First-principles data

pristine copper (111) substrate, surface Cu atom (bonded to 9 Cu, and to Ge of the adsorbate; level with the adsorbate-free surface's top heavy atom) beside reacted Ge2H6 (split into Ge2H5 (on Cu) and H (on Cu)), surface coverage 1.14 nm⁻² by r²SCAN ΔSCF on r²SCAN+rVV10 geometries (remark: its lab check passed, but had no case like this; other products may be lower) -> binding energy E_b of the copper 2p3/2 level with respect to the Fermi energy after calibration to one experimental line 932.74 eV, copper 2p3/2 core-electron binding energy shift (ΔCEBE) from the same level in the substrate -0.06 eV, ΔBE_initial(Cu 2p3/2) vs. substrate peak -0.13 eV, Cu 2p3/2 XPS shift due to final-state effects, measured from the substrate's own peak 0.07 eV